DFT results

## GaAlIn2Te4 in Cm
revTPSS results
remark: doubtful: it includes the strain energy of another functional's geometry
energy of mixing ΔE_mix (reference states: InAlTe2 and InGaTe2, both in space group Cm): -0.135 meV per atom